Simulation summary

compound & space group & case & method & specific surface energy [J/m2] \\
\hline
Zr$_{2}$LaCN$_{2}$ & P$\bar{3}$m1, No. 164 & (01$\bar{1}$2) surface & DFT-r2SCAN & 1.17 \\
Ag$_{10}$Si$_{4}$O$_{13}$ & P$\bar{1}$, No. 2 & (001) surface & DFT-r2SCAN & 0.51 \\